Within transition-state theory on HSE06-D3(BJ)//r²SCAN+rVV10, the etch step (*O)SiF3 + Cl(g) → *O• + SiClF3(g) (Cl• breaking the last Si-O back bond, from the Si side; once the site has reacted with 2 HF) on α-cristobalite SiO2(101) with 4.9 F per nm² (1.63 nm² cell) (remark: this method missed its lab check on barriers; semilocal DFT tends to lower or remove radicals' barriers) is found to have a log10 of the rate constant (s⁻¹) from the adsorbed state at 25 °C of -14.6 and a log10 of the rate constant (s⁻¹) from the adsorbed state at 250 °C of -2.8.